Calculated properties

With harmonic transition-state theory on r2SCAN+rVV10//rev-vdW-DF2, we obtain for the reaction CCHCHC* → CHCHC* + C* on Mo/Si-terminated tetragonal MoSi2(110) (remark: the same calculation in rev-vdW-DF2 missed its lab check on barriers; the surface itself rearranges; a much lower path may exist) a log10 of the forward rate constant in s⁻¹ (200 °C) of -9.5, a log10 of the forward rate constant in s⁻¹ (300 °C) of -5.5, a log10 of the forward rate constant in s⁻¹ (400 °C) of -2.7 and a log10 of the backward rate constant in s⁻¹ (300 °C, per site at unit coverages) of -6.5.
Calculations on the reaction C2H6* → C2H5* + H* on Rh(111) with harmonic transition-state theory on optB88-vdW//rev-vdW-DF2 (remark: the same calculation in rev-vdW-DF2 missed its lab check on barriers) yield a log10 of the forward rate constant in s⁻¹ (200 °C) of 6.1, a log10 of the forward rate constant in s⁻¹ (300 °C) of 7.1, a log10 of the forward rate constant in s⁻¹ (400 °C) of 7.8, a log10 of the backward rate constant in s⁻¹ (300 °C, per site at unit coverages) of 8.0 and a log10 of the reaction probability per collision from the gas (300 °C) of -4.0.
Calculations on the surface reaction Al(CH2CHCH2)Cl2_ads → Al(CH2CHCH2)Cl_ads + Cl_ads on RhAl(110), Al/Rh termination with harmonic transition-state theory on optB88-vdW//rev-vdW-DF2 (remark: the same calculation in rev-vdW-DF2 missed its lab check on barriers) yield a log10 of the forward rate constant in s⁻¹ (200 °C) of 11.7, a log10 of the forward rate constant in s⁻¹ (300 °C) of 11.9, a log10 of the forward rate constant in s⁻¹ (400 °C) of 12.1, a log10 of the backward rate constant in s⁻¹ (300 °C, per site at unit coverages) of 10.7 and a log10 of the reaction probability per collision from the gas (300 °C) of 0.0.
Calculations on the loss of one H atom from adsorbed BH3 to the Mo(110) surface, leaving BH2* and H*, at an oxygen precoverage of 8.0 atoms per nm² (surface cell area 1.12 nm²) with harmonic transition-state theory on rev-vdW-DF2 (remark: this method missed its lab check on clean surfaces' barriers; the layer rearranges into a higher form than its reference, and a lower one may exist) yield a log10 of the forward rate constant in s⁻¹ (200 °C) of 11.2, a log10 of the forward rate constant in s⁻¹ (300 °C) of 11.6 and a log10 of the forward rate constant in s⁻¹ (400 °C) of 11.9.